Calculated properties

formula & system & functional & remark & internal H-H bond length of the adsorbate [Å] \\
\hline
H2 adsorbed on the Si-terminated (111) face of C54-type TiSi2 after preadsorption of 17.6 H atoms per nm² & supercell area of 1.36 nm² & rev-vdW-DF2 & the surface itself rearranges; the layer has a lower arrangement that the search missed; the search may have missed a lower arrangement of the layer; may include a further rebuilding of the surface & 0.75 \\